Calculated properties

When zinc-blende ZnTe (gap: G0W0, wavelength: 589, thickness: 100) is calculated with G0W0@r²SCAN, the theoretical G0W0 band gap to which the spectrum is shifted is 2.62 eV. When ZnTe (F-43m) is measured, the band gap is 2.28 eV (zincblende, 300 K).
We ran strained cells' levels (r²SCAN, without spin-orbit coupling) on cubic cesium hexabromostannate(IV) (Fm-3m, No. 225) and found that its hole deformation potential is 1.1 eV.
We ran perturbation theory (r²SCAN) on tetragonal silver orthogermanate (P4_2/n, No. 86) and found that its electronic dielectric constant supplied to AMSET is 5.8.
We ran r²SCAN+rVV10 with independent particles and HSE06's gap on orthorhombic ordered GeTe0.25Se0.75 (Pmn2_1, No. 31) and found that its variation of the optical absorption onset with polarisation is 0.06 eV, its IPA optical dielectric constant is 28.35, its theoretical maximum solar cell efficiency for a film 500 nm thick is 27.1 % and its absorption coefficient at 589 nm is 97.09 per μm.
When orthorhombic ordered W0.5Mo0.5 (Cmmm, No. 65) is calculated with r²SCAN, the intrinsic resistivity at 300 K is 5.3 micro-ohm cm.
We ran r²SCAN+U on cubic pyrochlore yttrium digermanate and found that its net magnetization is 0.00 μB/atom.
When Lu2Co3B6 (Cmmm) is calculated with r²SCAN, the net magnetization is 0.00 μB/atom.
We ran G0W0@r²SCAN on tetragonal ordered MgSn0.5Ge0.5P2 (I-4, No. 82) and found that its onset of fast impact ionization (II) by conduction electrons in one-shot GW is 4.98 eV, its theoretical G0W0 quasiparticle gap used in the ionisation rate calculation is 2.46 eV and its hot-electron lifetime 15 eV above the conduction band edge (G0W0) is 0.45 fs.
We ran HSE on tetragonal CuCrTeO6 (P4_2nm, No. 102) (temperature: 300) (remark: without scattering by spins) and found that its largest principal value of the lattice thermal conductivity tensor at 300 K (HSE06, phonon BTE) is 33.84 W/mK, its κ_L,avg (300 K, isotopically pure, BTE, HSE06) is 30.12 W/mK, its lattice thermal conductivity along the a axis at 300 K from the Boltzmann transport equation with HSE06 is 26.82 W/mK, its κ_L along b at 300 K (BTE, HSE06) is 26.82 W/mK and its lattice thermal cond. κ_latt ∥ c (T = 300 K, HSE06, Boltzmann eq.) is 33.84 W/mK.
We ran AMSET without the carriers' screening of phonons (r²SCAN's bands fitted to HSE06's, with spin-orbit coupling) on monoclinic ordered Hg0.5Zn0.5Te0.25Se0.75 (C2, No. 5) and found that its ratio of POP to total scattering rate for holes in the pristine crystal at T = 600 K is 96 %, its best-to-worst-axis S²σ ratio at 600 K from AMSET, at the hole concentration that maximises the best-axis S²σ is 1.1, its maximum p-type power factor along the best axis at 600 K from AMSET is 10.4 μW/(cm K²), its σ (p = 10¹⁹ cm⁻³, 600 K, AMSET) is 24 S/cm and its hole drift mobility μ computed using AMSET at a carrier density of 10¹⁹ cm⁻³ and 600 K is 15 cm²/(V s).
We ran HSE on monoclinic Sr3MoO6 (P2_1/c, No. 14) and found that its cell volume per atom is 14.6 A^3/atom.
We ran r²SCANh on triclinic copper(II) metavanadate (P-1, No. 2) and found that its theoretical smallest valence-to-conduction band separation at the same k-point is 3.08 eV, its crystallographic density D_x is 3.93 g/cm³ and its decomposition energy (negative if stable) is -7 meV per atom.